crystal, symmetry, system, theory, remark, result
omega-phase titanium, -, "(10-10) biaxial strain, ε = +3%", DFT-PBE, -, minimum optical phonon frequency ω_min at the Γ point (imaginary modes negative) 117.6 cm-1
hcp V, P63/mmc, -, DFT-PBE, -, electronic density of states near the Fermi level (within about 0.2 eV) 1.787 states/eV per atom
trigonal Ga2AlAs2Sb, "P3m1, no. 156", "uniaxially strained by +1.5% along [11-20], zero transverse strain", DFT (LDA), -, E(ε) − E(0) 1.983 meV per atom; uniaxial tensile stress (negative in compression) 1.770 GPa
orthorhombic Tm3V2Fe2, "Pbcm, no. 57", -, DFT-PBE, -, lattice parameter a 5.740 Å; b-axis length 7.199 Å; lattice constant c 13.19 Å
hexagonal BaPbV2Se6, "P-6m2, no. 187", P = 6 GPa, DFT-PBE, -, magnetic moment 0.09 μB/atom
rhombohedral Li2Ca4HgCd, "R-3m, no. 166", -, DFT-PBE, -, minimum optical phonon frequency ω_min at the Γ point (imaginary modes negative) 50.00 cm-1
monoclinic TaWMo2Se8, "Cm, no. 8", "uniaxially strained by +2.25% along [001], zero transverse strain", DFT-PBE, -, theoretical VBM–CBM gap 0.00 eV
monoclinic ordered Pt2Ge0.5Si0.5, "C2/m, no. 12", -, DFT-PBE, -, mean radius of the first coordination shell around the platinum site 2.920 Å
orthorhombic CrSnO4, "Cmmm, no. 65", -, DFT-PBEsol, -, lattice parameter a 6.500 Å; b-axis length 6.535 Å; lattice constant c 3.055 Å; ρ 6.005 g/cm3; mean nearest-neighbor separation 1.934 Å
Sc4In2GaAlN8, Cm, +4.5% uniaxial strain along [010], DFT-PBEsol, doubtful, hole effective mass m_h* harmonically averaged over directions 0.585 mₑ
monoclinic CoPtAl2, "P2/m, no. 10", "[100], [010] shear strain component = +2.25%", DFT-PBEsol, -, electronic density of states near the Fermi level (within about 0.4 eV) 0.429 states/eV per atom; E(ε) − E(0) 2.369 meV per atom; shearing stress (τ) 2.608 GPa
tetragonal CeNi2SiGe, "I4mm, no. 107", "[001], [110] shear strain component = +3.38%", TPSS, -, theoretical VBM–CBM gap 0.00 eV